## β-Ga2O3 (space group C2/m) doped with 9.5×10²⁰ cm⁻³ W substituting for 2.5% of the Ga, dopants: neutral and periodic, site neighbors: 6 O, lattice: undoped r2SCAN, SOC: off
LAK on r2SCAN geometries results
remark: the same calculation in HSE06 missed its lab check; dopant states pin the Fermi level, so the carrier count is an estimate
calculated change in the band gap on doping (between the host-like band edges): 0.085 eV

## Mg-doped InGaZnO4 (R3m, 25% of Zn sites substituted, 3.1×10²¹ cm⁻³), ordered uncharged dopants in a crystal with separate gallium and zinc layers, r2SCAN-optimized lattice of the undoped material, spin-orbit effects ignored
TASK on r2SCAN geometries results
remark: the same calculation in HSE06 missed its lab check
calculated change in the band gap on doping (between the host-like band edges): 0.288 eV

## P-4m2 phase of Si3Ge in which boron substitutes for 12.5% of the germanium atoms (1.5×10²¹ dopants per cm³), ordered alloy supercell, periodic charge-neutral doping, pristine r2SCAN lattice constants, SOC not included
HSE06 on r2SCAN geometries results
remark: this method missed its lab check
calculated change in the band gap on doping (between the host-like band edges): -0.028 eV

## Lu-doped InGaZnO4 (R3m, 11.1% of In sites substituted, 1.4×10²¹ cm⁻³), ordered uncharged dopants in a crystal with separate gallium and zinc layers, r2SCAN-optimized lattice of the undoped material, spin-orbit effects ignored
LAK on r2SCAN geometries results
remark: the same calculation in HSE06 missed its lab check
calculated change in the band gap on doping (between the host-like band edges): 0.125 eV

## Si3Ge (P-4m2) doped with 7.5×10²⁰ cm⁻³ phosphorus (6.25% of the Ge sites), ordered alloy supercell, periodic charge-neutral doping, pristine r2SCAN lattice constants, SOC not included
TASK on r2SCAN geometries results
remark: the same calculation in HSE06 missed its lab check
calculated change in the band gap on doping (between the host-like band edges): -0.025 eV

## Nb-doped InGaZnO4 (R3m, 11.1% of Ga sites substituted, 1.4×10²¹ cm⁻³), host crystal with unmixed Ga and Zn layers at its undoped r2SCAN lattice constants, regularly spaced neutral dopants on sites with mirror symmetry only, without spin-orbit effects
LAK on r2SCAN geometries results
remark: the same calculation in HSE06 missed its lab check; another form is close in energy, and other methods may prefer it
calculated change in the band gap on doping (between the host-like band edges): 0.125 eV

## ZnO (P63mc) with La on 2.78% of the Zn sites (1.2×10²¹ cm⁻³), periodic array of neutral dopants, at the undoped r2SCAN lattice, no spin-orbit coupling
r²SCAN results
remark: the same calculation in HSE06 missed its lab check
calculated change in the band gap on doping (between the host-like band edges): 0.057 eV

## bulk SiGe (F-43m) in which Sb substitutes for 6.25% of the Ge (N_Sb = 1.5×10²¹ cm⁻³), ordered alloy supercell, periodic charge-neutral doping, pristine r2SCAN lattice constants, SOC not included
LAK on r2SCAN geometries results
remark: the same calculation in HSE06 missed its lab check
calculated change in the band gap on doping (between the host-like band edges): -0.022 eV

## Se-doped InP (F-43m, 6.1×10²⁰ cm⁻³, 3.12% of P sites substituted), ordered doping with neutral centers, lattice parameters constrained to undoped r2SCAN+rVV10 values, excluding spin-orbit coupling
LAK on r2SCAN geometries results
remark: the same calculation in HSE06 missed its lab check
calculated change in the band gap on doping (between the host-like band edges): -0.028 eV

## B-doped InGaZnO4 (R3m, 25% of In sites substituted, 3.1×10²¹ cm⁻³), host crystal with unmixed Ga and Zn layers at its undoped r2SCAN lattice constants, regularly spaced neutral dopants on sites with mirror symmetry only, without spin-orbit effects
r²SCAN results
remark: the same calculation in HSE06 missed its lab check; the host is distorted throughout the cell
calculated change in the band gap on doping (between the host-like band edges): 0.177 eV

## In2O3 (Ia-3) with Cl on 2.08% of the O sites (9.5×10²⁰ cm⁻³), periodic array of neutral dopants, at the undoped r2SCAN lattice, no spin-orbit coupling
HSE06 on r2SCAN geometries results
remark: this method missed its lab check
calculated change in the band gap on doping (between the host-like band edges): -0.072 eV

## R3m InGaZnO4 with Ge substituted for 6.25% of the Ga atoms (7.7×10²⁰ cm⁻³), ordered uncharged dopants in a crystal with separate gallium and zinc layers, r2SCAN-optimized lattice of the undoped material, spin-orbit effects ignored
TASK on r2SCAN geometries results
remark: the same calculation in HSE06 missed its lab check
calculated change in the band gap on doping (between the host-like band edges): -0.086 eV

## Be-doped GaAs (F-43m, 6.9×10²⁰ cm⁻³, 3.12% of Ga sites substituted), periodic charge-neutral doping, pristine r2SCAN lattice constants, SOC not included
TASK on r2SCAN geometries results
remark: the same calculation in HSE06 missed its lab check
calculated change in the band gap on doping (between the host-like band edges): 0.020 eV

## beta-Ga2O3 (C2/m) containing 3.2×10²¹ fluorine atoms per cubic centimeter in place of 5.56% of its oxygen atoms, neutral dopant in a periodic supercell, site coordinated by 3 Ga (1 tetrahedral), undoped r2SCAN lattice parameters, Cs site symmetry, without SOC
HSE06 on r2SCAN geometries results
remark: this method missed its lab check; another form is close in energy, and other methods may prefer it
calculated change in the band gap on doping (between the host-like band edges): -0.415 eV

## S-doped InAs (F-43m, 6.6×10²⁰ cm⁻³, 3.7% of As sites substituted), ordered doping with neutral centers, lattice parameters constrained to undoped r2SCAN+rVV10 values, excluding spin-orbit coupling
TASK on r2SCAN geometries results
remark: the same calculation in HSE06 missed its lab check
calculated change in the band gap on doping (between the host-like band edges): -0.057 eV

## P-4m2 phase of Si3Ge in which tin substitutes for 4.17% of the silicon atoms (1.5×10²¹ dopants per cm³), ordered alloy, periodic array of neutral dopants, site beside 2 Si and 2 Ge, at the undoped r2SCAN lattice, site symmetry mm2, no spin-orbit coupling
LAK on r2SCAN geometries results
remark: the same calculation in HSE06 missed its lab check; another form is close in energy, and other methods may prefer it
calculated change in the band gap on doping (between the host-like band edges): -0.082 eV

## Ga-doped In2O3 (Ia-3, 6.25% of In sites substituted, 1.9×10²¹ cm⁻³), neutral dopant in a periodic supercell, site coordinated by 6 O, undoped r2SCAN lattice parameters, site symmetry -3, without SOC
HSE06 on r2SCAN geometries results
remark: this method missed its lab check; another form is close in energy, and other methods may prefer it
calculated change in the band gap on doping (between the host-like band edges): -0.049 eV

## 3C-SiC (F-43m) with Bi on 0.926% of the Si sites (4.5×10²⁰ cm⁻³), periodic array of neutral dopants, at the undoped r2SCAN lattice, no spin-orbit coupling
LAK on r2SCAN geometries results
remark: the same calculation in HSE06 missed its lab check
calculated change in the band gap on doping (between the host-like band edges): -0.011 eV

## B-doped SiGe (F-43m, 2.2×10²⁰ cm⁻³, 0.926% of Ge sites substituted), ordered alloy supercell, periodic charge-neutral doping, pristine r2SCAN lattice constants, SOC not included
r²SCAN results
remark: the same calculation in HSE06 missed its lab check
calculated change in the band gap on doping (between the host-like band edges): -0.007 eV

## I-doped ZnO (P63mc, 6.25% of O sites substituted, 2.6×10²¹ cm⁻³), periodic charge-neutral doping, pristine r2SCAN lattice constants, SOC not included
r²SCAN results
remark: the same calculation in HSE06 missed its lab check
calculated change in the band gap on doping (between the host-like band edges): -0.137 eV

## Si3Ge (P-4m2) doped with 1.9×10²⁰ cm⁻³ phosphorus (1.56% of the Ge sites), ordered alloy supercell, periodic charge-neutral doping, pristine r2SCAN lattice constants, SOC not included
r²SCAN results
remark: the same calculation in HSE06 missed its lab check
calculated change in the band gap on doping (between the host-like band edges): -0.020 eV

## Mo-doped ZnO (P63mc, 2.78% of Zn sites substituted, 1.2×10²¹ cm⁻³), periodic dopant array, charge state q = 0, cell fixed to the undoped r2SCAN lattice, local symmetry 3m, no SOC
TASK on r2SCAN geometries results
remark: the same calculation in HSE06 missed its lab check; dopant states pin the Fermi level, so the carrier count is an estimate
calculated change in the band gap on doping (between the host-like band edges): -0.090 eV

## bulk InAs (F-43m) in which Si substitutes for 6.25% of the In (N_Si = 1.1×10²¹ cm⁻³), ordered doping with neutral centers, lattice parameters constrained to undoped r2SCAN+rVV10 values, excluding spin-orbit coupling
LAK on r2SCAN geometries results
remark: the same calculation in HSE06 missed its lab check
calculated change in the band gap on doping (between the host-like band edges): -0.123 eV

## InP (F-43m) with Bi on 3.12% of the P sites (6.1×10²⁰ cm⁻³), periodic array of neutral dopants, at the undoped r2SCAN+rVV10 lattice, no spin-orbit coupling
r²SCAN results
remark: the same calculation in HSE06 missed its lab check
calculated change in the band gap on doping (between the host-like band edges): -0.102 eV

## Ge (Fd-3m) with As on 3.12% of the Ge sites (1.4×10²¹ cm⁻³), periodic array of neutral dopants, at the undoped r2SCAN lattice, no spin-orbit coupling, conduction band edge taken at L
LAK on r2SCAN geometries results
remark: the same calculation in HSE06 missed its lab check
calculated change in the band gap on doping (between the host-like band edges): -0.036 eV

## gallium-doped silicon (Fd-3m) with a substitutional dopant concentration of 7.7×10²⁰ cm⁻³ (1.56 at.%), periodic charge-neutral doping, pristine r2SCAN lattice constants, SOC not included
HSE06 on r2SCAN geometries results
remark: this method missed its lab check
calculated change in the band gap on doping (between the host-like band edges): -0.098 eV

## bismuth-doped silicon (Fd-3m) with a substitutional dopant concentration of 9.2×10²⁰ cm⁻³ (1.85 at.%), periodic charge-neutral doping, pristine r2SCAN lattice constants, SOC not included
TASK on r2SCAN geometries results
remark: the same calculation in HSE06 missed its lab check
calculated change in the band gap on doping (between the host-like band edges): -0.091 eV

## aluminum-doped silicon (Fd-3m) with a substitutional dopant concentration of 3.9×10²⁰ cm⁻³ (0.781 at.%), periodic charge-neutral doping, pristine r2SCAN lattice constants, SOC not included
HSE06 on r2SCAN geometries results
remark: this method missed its lab check
calculated change in the band gap on doping (between the host-like band edges): -0.074 eV

## SnO2 (P42/mnm) with W on 4.17% of the Sn sites (1.1×10²¹ cm⁻³), periodic array of neutral dopants, at the undoped r2SCAN lattice, no spin-orbit coupling
r²SCAN results
remark: the same calculation in HSE06 missed its lab check; dopant states pin the Fermi level, so the carrier count is an estimate
calculated change in the band gap on doping (between the host-like band edges): 0.138 eV

## Al-doped Si3Ge (P-4m2, 1.04% of Si sites substituted, 3.8×10²⁰ cm⁻³), ordered alloy, periodic array of neutral dopants, site beside 2 Si and 2 Ge, at the undoped r2SCAN lattice, site symmetry mm2, no spin-orbit coupling
LAK on r2SCAN geometries results
remark: the same calculation in HSE06 missed its lab check; another form is close in energy, and other methods may prefer it
calculated change in the band gap on doping (between the host-like band edges): -0.052 eV

## P63mc 4H-SiC with 6.25% Sn occupancy of the Si sublattice (3.0×10²¹ cm⁻³), ordered array of neutral impurities on hexagonal (h) sites, 4 nearest-neighbor C, pure host's r2SCAN lattice, local symmetry 3m, spin-orbit coupling neglected
TASK on r2SCAN geometries results
remark: the same calculation in HSE06 missed its lab check; another form is close in energy, and other methods may prefer it; other states lie between the host-like edges
calculated change in the band gap on doping (between the host-like band edges): -0.064 eV

## beta-Ga2O3 (C2/m) containing 3.2×10²¹ titanium atoms per cubic centimeter in place of 8.33% of its gallium atoms, dopants: neutral and periodic, site neighbors: 6 O, lattice: undoped r2SCAN, SOC: off
TASK on r2SCAN geometries results
remark: the same calculation in HSE06 missed its lab check; other states lie between the host-like edges
calculated change in the band gap on doping (between the host-like band edges): 0.301 eV